First-principles data

formula	case	theory	remark	E_seg,min (from a bulk Mo substitutional site, negative if bound) [eV]
bcc Mo symmetric tilt Σ9 (221)/[1-10] GB with Sn solute	0.89 nm² per solute atom	DFT-r2SCAN	this method missed its lab check	-1.15